[HSE06] Er4O4S3 (space group Amm2), temperature: 300: lattice thermal conductivity along c at 300 K by the Boltzmann equation in HSE06 = 3.21 W/(m K)
[HSE06] magnesium carbodiimide (MgCN2) (space group R-3m), temperature: 300: lattice thermal conductivity along c at 300 K by the Boltzmann equation in HSE06 = 26.23 W/(m K)